According to PBEsol, Sr₂IrRhO₈ [C2] has a volume of 14.6 Å³/atom.

At the r2SCAN level, In₅PAs₃Sb [Imm2] shows a volume of 29.2 Å³/atom.

At the rVV10 level, As4Se3SBr4 [Cm] shows a volume of 26.9 Å³/atom.

At the PBEsol level, Mn₂Fe [C2/m] shows a volume of 10.1 Å³/atom.

At the PET-OMat-S (machine-learned potential) level, Cd₃ZnTe₄ [I4̄2m] shows a volume of 34.5 Å³/atom.

According to PBEsol, WNb₆ [C2/m] has a volume of 17.1 Å³/atom.

According to r2SCAN, BaCaRh₄In₂ [P2/m] has a volume of 24.5 Å³/atom.

At the PBEsol level, Nb5IrRh4 [P4/mmm] shows a volume of 15.4 Å³/atom.

At the r2SCAN level, CaZnGa₃ [I4̄m2] shows a volume of 19.1 Å³/atom.

According to r2SCAN, CsBr₃ [Pnma] has a volume of 40.4 Å³/atom.

At the r²SCAN+D4 level, Cu₂SiS₃ [Cmc2₁] shows a volume of 17.2 Å³/atom.

At the PET-MAD-S 1.6+D3(BJ) (machine-learned potential) level, Ba₂CdAsBi [Cmc2₁] shows a volume of 35.4 Å³/atom.

At the r2SCAN level, Y2CuAs2 [P63/mmc] shows a volume of 21.0 Å³/atom.

According to HSE12s, ScMn₂C₂ [Fddd] has a volume of 10.3 Å³/atom.

According to PBEsol, HfZrTi2Pd2 [I4/mmm] has a volume of 17.4 Å³/atom.

According to MACE-MPA-0 (machine-learned potential), Pb₈SeSTe₆ [P1̄] has a volume of 33.7 Å³/atom.

According to PBEsol, NaScAs₂O₇ [C2] has a volume of 13.2 Å³/atom.

At the r2SCAN level, SrCaNI [R3̄m] shows a volume of 24.8 Å³/atom.

At the EAM (force field) level, FeNi₂ [Cmcm] shows a volume of 10.5 Å³/atom.

According to PET-OMat-S (machine-learned potential), Rb₂NiH₄ [I4/mmm] has a volume of 20.1 Å³/atom.

At the PBEsol level, Sc₂InS [R3̄m] shows a volume of 20.2 Å³/atom.

At the MACE-MPA-0 (machine-learned potential) level, Li₂B₂Se₃S [C2] shows a volume of 17.2 Å³/atom.

At the MEAM (force field) level, Ca₄Mg [P4̄2₁c] shows a volume of 39.9 Å³/atom.

At the PBEsol level, V₅W₃ [Cmmm] shows a volume of 14.0 Å³/atom.